Crystal; Case; Method; Remark; Emission linewidth at room temperature for electron capture by the +1 charge state [eV]
spinel CdSc2Se4; Se_Cd; r²SCAN+rVV10 with HSE06 band edges; further charges may be stable; 0.35